Computed values

We ran WC on a (001) slab of AlCu$_2$ [Cmcm] (4.2 Å slab) and found that its density of states within about 0.2 eV of the Fermi energy is 0.485 states/eV per atom.

When a sheet of TiMoSeTe3 [C2/m] (1 layer) is calculated with DFT (LDA), the density of states within about 0.2 eV of the Fermi energy is 0.698 states/eV per atom.